compound & symmetry & theory & formation energy [eV/atom] \\
\hline
HfZrTaTe$_{6}$ & Cm, no. 8 & rVV10 & -0.59 \\